BaSrNi2Zn2Ge4 [C222, no. 21] was studied in r²SCAN, where its lattice constant a equals 6.016 Å, its lattice constant b equals 10.65 Å, its lattice constant c equals 6.068 Å, its density equals 6.521 g/cm³, its mean distance to the nearest neighbour equals 2.646 Å and its shortest distance from Sr to its first shell of neighbours equals 3.298 Å.